CrScY₂S₆ (P2₁/c) | DFT-r2SCAN | largest spin moment within a sphere: 2.70 μB | best other order less best altermagnet: -0.7 meV per magnetic atom
Co₄HoB (P6/mmm) | DFT-r2SCAN | site moments without 4f moments (B): -0.08 μB
Ga₄AuLa₅ (P4/mmm) | DFT-r2SCAN | volume: 26.8 Å³ per atom
RhGaPdO₆ (P4₂nm) | DFT-r2SCAN | Neel temperature: 69 K | mean field temperature: 104 K | Curie Weiss temperature: -148 K | magnon bandwidth: 34 meV | fastest magnon speed: 18 km/s | slowest magnon speed: 8.4 km/s
BiNiLa (F4̄3m) | r2SCAN with spin–orbit coupling | valence split off energy: 0.46 eV | valence spin splitting: 0.00 meV | conduction spin splitting: 34 meV
Sc2HfCo3 (P4/mmm) | DFT-r2SCAN | electrons per atom (filled shells, Sc 3d): 2.0 | band centre from the Fermi level (filled shells, Sc 3d): -1.76 eV | electrons per atom (filled shells, Hf 5d): 3.2 | band centre from the Fermi level (filled shells, Hf 5d): -2.49 eV | electrons per atom (filled shells, Co 3d): 7.9 | band centre from the Fermi level (filled shells, Co 3d): -1.88 eV
RhNi₆Fe₃ (P2₁/m) | DFT-r2SCAN | mean Bader basin volume (Fe): 10.5 Å³ | mean Bader basin volume (Ni): 11.2 Å³ | mean Bader basin volume (Rh): 14.4 Å³
AgK₄Br₅ (I4) | r2SCAN+rVV10 | energy above hull: 30 meV/atom | cohesive energy: 3.07 eV/atom | density: 3.40 g/cm³
AuMnSc₂C (P4/mmm) | DFT-r2SCAN | magnetic moment: 0.00 μB per atom
TlAg2TeBr8 (P2/m) | r2SCAN+rVV10 | band centre from the Fermi level (filled shells, Te 5s): -11.86 eV | electrons per atom (filled shells, Te 5p): 2.9 | electrons per atom (filled shells, Br 4p): 5.3 | band centre from the Fermi level (filled shells, Br 4p): -2.70 eV
AuNiV₄C₂ (P6̄m2) | DFT-r2SCAN | states at Fermi level with spin-orbit coupling: 0.62 per eV per atom
SnIr₂La₂ (Immm) | DFT-r2SCAN | colour CIELAB (L*): 73 | colour CIELAB (a*): 2 | colour CIELAB (b*): -2 | colour CIELAB (C*): 2
Ru2GaAl (P4/mmm) | DFT-r2SCAN | reflectance (450 nm): 40 % | reflectance (550 nm): 24 % | reflectance (633 nm): 45 % | reflectance (650 nm): 55 %
MnTeSe₄ (C2/m) | r2SCAN+rVV10 | band centre from the Fermi level (filled shells, Se 4p): -2.99 eV
BiIr₄La₂Sb₃ (P4̄m2) | DFT-r2SCAN | magnetisation: 0.043 T | spin polarisation at Fermi level: 13 %
Ru₂CaBaGe₂ (P4mm) | DFT-r2SCAN | reflectance (450 nm): 37 % | reflectance (550 nm): 41 % | reflectance (633 nm): 42 % | reflectance (650 nm): 40 %